Calculated properties

Task: estimate the DFT-PBEsol result for CaGeP2 (space group I-42d) (remark: without LO-TO splitting).
Answer: top optical phonon 399 cm⁻¹